First-principles data

| crystal | space group | system | functional | result |
|---|---|---|---|---|
| TaNaF3 | Imma | constrained to the NaVF3 lattice | DFT-PBEsol | mean NN distance 2.122 Å; avg. NN distance at the Ta site (6 neighbors) 2.080 Å |
| TaMo2TiS8 | P-6m2 | ε = +1.6% along [1-100], all other strain components zero | r2SCAN+D3(BJ) | mean NN distance 2.427 Å; minimum distance from S to its nearest neighbors 2.416 Å; longest S bond length in the first coordination shell 2.462 Å |